Ca3CSe (P-3m1)
functional: DFT (r2SCAN)
V/N: 29.0 Å^3/atom

Mn2 Ni3 Si3 (#194)
functional: DFT (r2SCAN)
density ρ: 6.58 g/cm3
formation energy with respect to competing phases: 90 meV per atom
atomisation energy per atom: 4.73 eV/atom
density of states at the Fermi level: 0.49 per eV per atom

Mn6 Sc2 W1 (#141)
functional: DFT (PBEsol)
V/N: 12.9 Å^3/atom

CsZr3F13 (R-3m)
functional: r2SCAN+rVV10
density ρ: 4.13 g/cm3
formation energy with respect to competing phases: 39 meV per atom
atomisation energy per atom: 5.75 eV/atom

SrIn2ZrN4 (P-3m1)
functional: DFT (r2SCAN)
density ρ: 6.41 g/cm3
formation energy with respect to competing phases: 70 meV per atom
atomisation energy per atom: 4.70 eV/atom

La4 Li1 O10 Sc1 Ti1 (#4)
functional: hybrid DFT (HSE06)
calculated band gap: 5.09 eV

B1 La1 Ni1 (#2)
functional: DFT (r2SCAN)
V/N: 16.8 Å^3/atom

Nd2 O10 Tb4 (#14)
functional: DFT (r2SCAN)
ΔEf: -3.54 eV/atom

Al1 Fe1 Mo2 Na2 O10 (#2)
functional: r2SCAN+U
net magnetic moment μ: 0.00 μB/atom

ZrMnSi (Pnma)
functional: DFT (r2SCAN)
shear modulus G: 99 GPa
E-modulus: 236 GPa

Au1 S3 Sb1 (#47)
functional: r2SCAN+rVV10
V/N: 23.6 Å^3/atom

WB5 (Pmmn), no spin
functional: DFT (r2SCAN)
V/N: 8.2 Å^3/atom

As1 B1 Ge3 Mn6 Nb6 Si1 (#143)
functional: DFT (r2SCAN)
net magnetic moment μ: 0.00 μB/atom

Al1 Bi1 Na1 O6 Os1 (#146)
functional: hybrid DFT (HSE06)
ΔEf: -1.64 eV/atom

Ag1 Cl2 (#12)
functional: r2SCAN+rVV10
largest local moment: 0.35 Bohr magnetons
μ0M: 0.00 T
FM stabilisation energy against the most favourable competing order: -25.5 meV per magnetic atom

Co6 In1 N3 (#25)
functional: DFT (r2SCAN)
ΔEf: 0.10 eV/atom

P2 Rh1 W3 (#59)
functional: r2SCAN+rVV10
net magnetic moment μ: 0.00 μB/atom

As1 Sb1 (#12), (100) surface plane
functional: r2SCAN+D4
WF: 4.18 eV

Co1 Cu1 In2 Se5 (#63)
functional: r2SCAN+rVV10
ΔEf: -0.36 eV/atom

N2 O7 Ru1 (#12)
functional: r2SCAN+rVV10
V/N: 12.8 Å^3/atom

Co7 Fe1 Ge8 Li8 (#115)
functional: DFT (r2SCAN)
ΔEf: -0.21 eV/atom

Co1 La1 Mn1 Si2 (#129)
functional: DFT (r2SCAN)
V/N: 17.3 Å^3/atom

Al2 Be1 Mn1 O6 (#62)
functional: hybrid DFT (HSE06)
ΔEf: -2.64 eV/atom

Pd2PtCuHg2 (P4mm)
functional: the RPA on the bulk modulus (on r2SCAN's orbitals)
random phase approximation (RPA) bulk modulus B: 171 GPa

Mn2 Os1 Tc1 (#123)
functional: DFT (r2SCAN)
largest local moment: 3.23 Bohr magnetons
μ0M: 1.11 T
magnitude of the spin polarisation P at the Fermi energy: 78 %
FM stabilisation energy against the most favourable competing order: 84 meV per magnetic atom

Bi1 Fe3 O6 (#148)
functional: r2SCAN+U+rVV10
net magnetic moment μ: 0.00 μB/atom

As4 Cu1 Ge1 In1 Sn1 (#82)
functional: DFT (r2SCAN)
net magnetic moment μ: 0.00 μB/atom

As1 Br1 Hg2 (#122), (102) surface plane
functional: r2SCAN+rVV10
γ_surf: 0.25 J/m²

O7 Rh2 W1 (#14)
functional: r2SCAN+rVV10
remark: the magnetic order is undecided
net magnetic moment μ: 0.16 μB/atom

Sr4Sb2O9 (P21/c)
functional: hybrid DFT (HSE06)
calculated band gap: 3.37 eV

Au2Al3Si5 (I-42m)
functional: DFT (r2SCAN)
V/N: 19.1 Å^3/atom

In1 O5 Rh1 Ti1 (#2)
functional: DFT (r2SCAN)
density ρ: 6.18 g/cm3
formation energy with respect to competing phases: 55 meV per atom
atomisation energy per atom: 5.39 eV/atom